Calculated properties

Compound & System & Theory & Remark & d$_{min}$(S_ads-Ir_surf) [Å] \\
\hline
SOCl$_2$ on a (2×2)-O overlayer at fcc hollows on Ir(111), θ_O = 1/4 ML & associative (non-dissociative) adsorption at 0.98 nm⁻² & vdW-DF2 & at best metastable, as a reacted form is lower in r2SCAN+rVV10 & 2.33 \\